compound & symmetry & case & functional & (001) surface energy γ for the lowest-energy termination at the lanthanum-rich limit [J/m2] & work function of the most stable (001) termination in the La-rich limit [eV] \\
\hline
tetragonal SnLa$_5$Se$_4$ & I4/m & face: (0 0 1), rich: La & r²SCAN+rVV10 & 0.71 & 2.72 \\